Computed values

r²SCAN run on Pb₇S₅Se₂ (No. 139), neutral sulfur-on-selenium antisite defect, cell size N_atoms = 28 finished: mean outward shift of the defect site's first shell of neighbours = -0.030 Å, largest shift of a host atom = 0.109 Å
PBEsol run on La₄PdNi (No. 124), neutral lanthanum interstitial, cell size N_atoms = 24 finished: largest shift of a host atom = 2.809 Å
r²SCAN run on Pd6Au3In2Sb (Immm) finished: energy of formation = -0.40 eV/atom
r²SCAN run on Pt₂PTe₃ (No. 164) finished: density of states within about 0.4 eV of the Fermi level = 0.311 states/eV per atom
HSE06 run on Sc₂AgGa(110) slab (No. 123), film thickness 7.0 Å (remark: doubtful: it includes the strain energy of another functional's geometry) finished: surface energy = 1.28 J/m2
BEEF-vdW run on CsLa₂CuSe₄ (No. 63), antimony-for-selenium substitution (next to 1 Cu), 1 out of 16 (remark: doubtful: it includes the strain energy of another functional's geometry) finished: substitution energy = 2.99 eV
LDA run on AuAgIn(110) slab (No. 107), film thickness 11.2 Å finished: calculated band gap = 0.00 eV
r2SCAN+SOC run on Pt₆Cu₅Al(010) slab (No. 65), film thickness 17.6 Å finished: work function = 5.11 eV
MS1 run on VWMoRu(110) slab (No. 216), film thickness 4.3 Å finished: calculated band gap = 0.00 eV
r²SCAN run on AcOBr(100) slab (No. 129), film thickness 10.7 Å finished: surface energy = 0.72 J/m2
HSEsol run on TaNi₂Al₂Ge (No. 139) finished: density of states within about 0.4 eV of the Fermi level = 0.199 states/eV per atom
rev-vdW-DF2 run on Ca3MgPd8 (Cm), neutral C interstitial, 36-atom cell, from the pure elements (remark: doubtful: it includes the strain energy of another functional's geometry) finished: defect formation energy = 2.23 eV
HSE06 run on AgMnSe₂(112̄0) slab (No. 164), film thickness 3.8 Å finished: net moment = 1.00 μB/atom
MACE-MPA-0 (machine-learned potential) run on SnSeO5 (C2/c) finished: shear modulus (Hill average) = 25.76 GPa, Young's modulus (Hill average) = 66.41 GPa, highest zone-centre vibration of the computed cell = 835.4 cm⁻¹, Poisson's ratio (Hill average) = 0.289, longitudinal speed of sound in a polycrystal = 4.478 km/s, transverse speed of sound in a polycrystal = 2.441 km/s
HSE06 run on SrCu₂Se₂(101̄1) slab (No. 164), film thickness 9.5 Å finished: calculated smallest direct gap = 1.873 eV
r2SCAN+rVV10 run on Y₄FeZn₃ (No. 123) (remark: doubtful: the run may have ended in a false, metastable or unconverged electronic or spin state) finished: density of states within about 0.4 eV of the Fermi level = 0.927 states/eV per atom, spin polarisation near the Fermi level = -26.64 %
PBEsol run on Y₂Zn₆Ge₃ (No. 189) finished: lowest optical phonon at the zone centre (negative if imaginary) = 68.83 cm⁻¹
HSE06 run on ordered Ta₃W₀.₅Mo₀.₅ (No. 139), neutral tungsten-on-molybdenum antisite defect, cell size N_atoms = 32 finished: density of states within about 0.4 eV of the Fermi level = 0.893 states/eV per atom
BEEF-vdW run on Ir3PtAl4 (P4/mmm), neutral Al vacancy (13-fold site), 32-atom cell finished: density of states within about 0.4 eV of the Fermi level = 0.267 states/eV per atom
r²SCAN run on Li2BeSiSe4 (I-4), Zn substituting for Li (site 1 of 2), 6.25% Zn finished: lattice constant a = 5.763 Å, lattice constant c = 10.13 Å, mean distance from the doped site to its 4 nearest neighbours = 2.486 Å, change in volume per atom = -0.175 %
r²SCAN run on ordered RhGe₀.₇₅Si₀.₂₅ (No. 6), lead-for-germanium substitution (site 3 of 3), 1 out of 12 finished: density of states within about 0.4 eV of the Fermi level = 0.417 states/eV per atom
GAM run on WMo₂Ru₅ (No. 42), neutral ruthenium-on-tungsten antisite defect, 32-atom supercell, referenced to the pure elements (remark: doubtful: it includes the strain energy of another functional's geometry) finished: defect formation energy = 0.09 eV
r²SCAN run on HgPbSn₄TeSSe₄ (No. 65) finished: energy of formation = -0.36 eV/atom
LDA run on chalcopyrite CuBSe₂, sodium-for-copper substitution, 1 out of 8 (remark: doubtful: it includes the strain energy of another functional's geometry) finished: substitution energy = -0.86 eV